Computed values

At the r2SCAN level, Bi2 Ca1 Rh1(100) surface (space group P4/nmm, #129) (6.8 Å film) shows a DOS near E$_{F}$ (about ±0.2 eV) of 0.415 states/eV per atom. At the r2SCAN level, the (001) surface of MnNiP (space group P4/nmm) (11.6 Å film) shows a DOS near E$_{F}$ (about ±0.2 eV) of 0.443 states/eV per atom, an electron spin polarization in an energy window around E$_{F}$ of 50.72 % and a largest single-site spin moment (m$_{max}$) of 4.052 μB. According to SOGGA, S4 V3 (space group C2/m, #12) (remark: not the ground state) has a DOS near E$_{F}$ (about ±0.2 eV) of 0.423 states/eV per atom, an electron spin polarization in an energy window around E$_{F}$ of 10.98 % and a largest single-site spin moment (m$_{max}$) of 1.669 μB. According to LDA, the (001) surface of UPt (space group Cmcm) (6.0 Å film) has a DOS near E$_{F}$ (about ±0.2 eV) of 2.645 states/eV per atom, an electron spin polarization in an energy window around E$_{F}$ of 33.21 % and a largest single-site spin moment (m$_{max}$) of 1.186 μB.